compound  space group  case  functional  lattice constant a [Å]  lattice constant c [Å]  density [g/cm³]  mean distance to the nearest neighbour [Å]  shortest distance from O to its first shell of neighbours [Å]  longest distance from O to its first shell of neighbours [Å]
ordered Mg0.6Zn0.4O  #166  -1% uniaxial strain along [1-100]  DFT (PBEsol)  2.976  36.71  4.986  2.097  2.085  2.141